Calculated properties

Sn3AlV12 [Pmmm, orthorhombic] by DFT (PBE) => largest local spin magnetic moment μ_spin 0.000 μB
FeLiCO4 [Pnma, orthorhombic] by PBE+U => largest local spin magnetic moment μ_spin 4.290 μB
PtCrK4F12 [R-3m, rhombohedral], +1.5% biaxial strain in the (0001) plane by DFT (PBEsol) => largest local spin magnetic moment μ_spin 1.905 μB
Ni3NbLi4O8 [R-3m, rhombohedral] by PBE+U => largest local spin magnetic moment μ_spin 1.670 μB
MnC2O6 [P2_1/c, monoclinic], spins alternating (001) planes by PBE+D3(BJ) => largest local spin magnetic moment μ_spin 2.882 μB, energy relative to the FM-initialized state -14.73 meV per Mn atom
CsNiZn3F9 [P-6c2] by PBE+U => largest local spin magnetic moment μ_spin 1.840 μB
Mn7RbO12 [Im-3, cubic] by PBE+U => largest local spin magnetic moment μ_spin 3.980 μB
CrRuSr3O7 [Amm2, orthorhombic] by PBE+U => largest local spin magnetic moment μ_spin 2.840 μB